First-principles data

Crystal	Case	Theory	Antimony Bader net charge at a total defect charge of -3 [e]	Antimony Bader net charge at a total defect charge of -4 [e]	Antimony Bader net charge at a total defect charge of -5 [e]
wurtzite beryllium monoxide	antimony dopant on a beryllium site	DFT-r2SCAN	-0.60	-1.20	-1.89